First-principles data

| Formula | System | Method | Remark | E_f (q = -1) [eV] |
|---|---|---|---|---|
| fluorine substituting for oxygen in amorphous InGaZnO4 with a low density of 5.53 g/cm³ | nearest neighbors of the original O atom: Ga (1.83 Å), Zn (1.98 Å), In (2.16 Å), Zn (2.49 Å), EF = EC, vs. ½F2 and ½O2 | HSE06 | a learned potential made the glass; not checked against measurements; one site in one model; in a larger cell the conduction band may take its electrons | 0.65 |